Computed values

Compound, Space group, Theory, Magnetization M [Bohr magnetons per atom]
CaSiN2, Cmce, r2SCAN, 0.00